DFT results

DFT (r2SCAN) gives Ca3PtZn [P21/c] a density of states at the Fermi energy of 0.62 per eV per atom. DFT (r2SCAN) gives Y3Ge2Se [Immm] a density of states at the Fermi energy of 0.42 per eV per atom. DFT (r2SCAN) gives Mn2GaGe [I4mm, no. 107] a density of states at the Fermi energy of 0.32 per eV per atom. DFT (r2SCAN) predicts that CaYSc2S4 [P2/m, no. 10] has a density of states at the Fermi energy of 0.47 per eV per atom. DFT (r2SCAN) predicts that HfTa2Ir9 [P4/mmm, no. 123] has a density of states at the Fermi energy of 0.40 per eV per atom. r²SCAN+rVV10 predicts that MnTa2Se6 [C2/m, no. 12] has a density of states at the Fermi energy of 0.40 per eV per atom. DFT (r2SCAN) predicts that Y5TaN6 [C2/m] has a density of states at the Fermi energy of 0.19 per eV per atom. DFT (r2SCAN) gives La2AgSn3 [Fmmm, no. 69] a density of states at the Fermi energy of 0.35 per eV per atom.